First-principles data

Cu3TaSe4 (I-42m); DFT-PBEsol; volume: 21.3 Å³ per atom